Simulation summary

crystal	space group	functional	result
AlB2Ru5Sc2	P4/mbm, No. 127	r²SCAN	reflectance (450 nm) 42 %; reflectance (550 nm) 36 %; reflectance (633 nm) 48 %; reflectance (650 nm) 49 %
NbV2	P6_3/mmc, No. 194	r²SCAN	shear modulus 44.7 GPa; Young's modulus 125 GPa; Poisson ratio 0.39; density 7.15 g/cm³; hydrostatic bulk modulus 196 GPa; universal anisotropy index 0.13
O12RaSr3Ti4	P4/mmm, No. 123	r²SCAN	energy above hull 11 meV/atom; cohesive energy 6.39 eV/atom; density 5.90 g/cm³; formation energy with spin-orbit coupling -3.402 eV/atom
C16H28CoN2O8	P-1	r²SCAN+rVV10	magnetisation 0.082 T
Ce2N5TaTi	Cmc2_1, No. 36	r²SCAN	sizes of spin moments (with spin-orbit coupling, Ce) 0.59 μB; net spin moment (with spin-orbit coupling) 1.46 μB per formula unit
HLi2MgSb	P4/mmm, No. 123	r²SCAN	nearest neighbours (Li–H) 2.10 Å; nearest neighbours (Mg–H) 2.19 Å; nearest neighbours (Mg–Sb) 2.97 Å
C10H8Br2CdN2	C2/c, No. 15	r²SCAN+rVV10	electrons per atom (filled shells, C 2p) 2.8; band centre from the valence band top (filled shells, C 2p) -4.88 eV; electrons per atom (filled shells, Br 4p) 5.7; band centre from the valence band top (filled shells, Br 4p) -0.84 eV
NbPtTa6	Amm2, No. 38	r²SCAN	nearest neighbours (Ta–Nb) 2.80 Å; nearest neighbours (Ta–Ta) 2.80 Å; nearest neighbours (Ta–Pt) 2.81 Å